Simulation summary

Calculations on the etch step (*Si)3Si• + COF2(g) → (*Si)3SiF + COF(g) (the dangling bond taking F from COF2) on H-covered Si(111) with one adatom bound to each topmost Si (1.15 nm² cell) with r2SCAN+rVV10 (remark: not checked against measurements) yield an adsorption energy before reaction (negative if bound) of -0.20 eV, a reaction energy (from the separated reactants to the separated products) of -0.52 eV, a reaction energy (from the separated reactants to the adsorbed products, before desorption) of -0.70 eV and a desorption energy of the gaseous product of 0.18 eV.
Calculations on [Mn(HO2)2(H2O2)(OH)(H2O)2] dissolved in water (octahedral, quintet, ligand bound by 2 O and 1 OH, protonated at O ×3 and coordinated O; ligand, in any protonation state: peroxide) with ωB97M-V/SMD//B3LYP-D4 with no outer waters yield a HOMO energy of -9.423 eV, a LUMO energy (may be a diffuse state) of -0.311 eV, a continuum solvation energy of -179.8 kJ/mol and a dipole moment of 11.47 D.